| Formula | Space group | System | Method | Remark | (+1/-1) transition level above the bulk valence band maximum for the defect at the dislocation core [eV] |
|---|---|---|---|---|---|
| gallium(III) arsenide | F4̄3m | Mg replacing Ga at the As-core Frank partial of vacancy type, Burgers vector 1/3⟨111⟩, line along ⟨110⟩, fault plane (111), lowest core structure found, one defect per 16.0 Å of line | r2SCAN meta-GGA | not checked against measurements; includes the potential of a charged line, which depends on the cell | 0.42 |